DFT results

Compound; Space group; System; Theory; Remark; Result; expt.
TiCoPtCu; F-43m; -; MS-PBEl; -; "density of states within about 0.2 eV of the Fermi energy 0.363 states/eV per atom; mean carrier speed at the Fermi energy 3.268 10⁵ m/s"; -
Rb2AuH5; I4mm; ε_biax = +3.6% in the (001) plane; hybrid DFT (HSE06); without LO-TO splitting; ω_max(Γ) 2083 cm^-1; -
AlIn2GaO6; P-6m2; -; PET-OMat-S (machine-learned potential); -; volume 12 Å3/atom; -
BaAgGe3; I4mm; -; DFT (r2SCAN); -; "density of states within about 0.2 eV of the Fermi energy 0.218 states/eV per atom; direction-averaged ωp 4.925 eV; in-plane Drude plasma frequency 5.857 eV; bare c-axis plasma frequency ωp,c 2.037 eV; direction-averaged resistivity scaling figure of merit (ρ0λ) 21.27 10⁻¹⁶ Ω m²; in-plane ρλ product 15.36 10⁻¹⁶ Ω m²"; -
BaLa2YRu; P4/mmm; -; DFT (r2SCAN); -; formation energy per atom -0.1 eV atom⁻¹; -
PbHg4Te3Se2; C2/m; -; DFT (r2SCAN); -; density of states within about 0.2 eV of the Fermi energy 0.345 states/eV per atom; -
In2Ga3P3TeSe2; Pmm2; -; DFT-PBEsol; -; formation energy per atom -0.4 eV atom⁻¹; -
Tl2SeSO5; P1; cell parameters taken from Cs2SeSO5; DFT (LDA); -; theoretical minimum vertical band gap 3.268 eV; -
Mg2YZn3; P4/mmm; -; DFT (LDA); doubtful; density of states within about 0.2 eV of the Fermi energy 0.468 states/eV per atom; -
ZnSiPSb; Cc; ε_biax = +1.5% in the (001) plane; DFT (r2SCAN); doubtful; "mean high-frequency relative permittivity 12.31; mean long-wavelength refractive index 3.509"; -
Ag2Pb2Se3; C2/m; -; BLYP; doubtful: it relaxed to a cell whose proportions differ from the given one's by over 8%; formation energy per atom -0.4 eV atom⁻¹; -
Ca6SeTe3S2; C2; -; hybrid DFT (HSE06); -; "highest Gamma-point phonon wavenumber of the calculated cell 249.9 cm^-1; excess enthalpy over a mechanical mixture of C2/m Ca6SeTe5 and C2/m Ca6SeS5 43.06 meV per atom"; -
rock-salt lead selenide; Fm-3m; +5.4% shear deformation between [001] and [110]; optB88-vdW; doubtful: the gap is so narrow that the bands may be crossed or inverted; theoretical minimum vertical band gap 0.401 eV; unstrained PbSe (rocksalt, Fm-3m): smallest direct gap = 0.29 eV (300 K)
Ga2Al2AsSb3; R3m; -; DFT-PBEsol; without LO-TO splitting; ω_max(Γ) 351 cm^-1; -
tetragonal diplatinum silicide; -; +5.4% shear deformation between [110] and [001]; hybrid DFT (HSE06); -; lowest zone-center optical phonon frequency (negative if imaginary) 139.8 cm^-1; -
Y2O2Te; P-3m1; -; hybrid DFT (HSE06); -; volume 19 Å3/atom; -
CrPt2; Immm; -; SG4; "not the ground state; doubtful"; volume 14 Å3/atom; -
Mg6AuZn; I4/mmm; -; LDA (VWN); -; theoretical band gap 0.0 eV; -
SrOs2O6; P-31m; -; DFT-PBEsol; -; volume 14 Å3/atom; -
GaAl7N4As4; R3m; on the lattice of GaAl7N4P4; DFT (r2SCAN); -; theoretical band gap 0.0 eV; -
AuPS2; Cm; +2.4% axial strain along [001] at fixed cross-section; r²SCAN+D3(BJ); -; lowest zone-center optical phonon frequency (negative if imaginary) 91.89 cm^-1; -
Sr2AgCuO4; C2/m; -; DFT-PBEsol; -; lowest zone-center optical phonon frequency (negative if imaginary) -25.30 cm^-1; -
Sr4ZnAu; P4/mmm; -; MACE-MPA-0 (machine-learned potential); -; volume 39 Å3/atom; -
Cs2RbKH4; P4/mmm; -; DFT (r2SCAN); -; me* 0.53 m0; -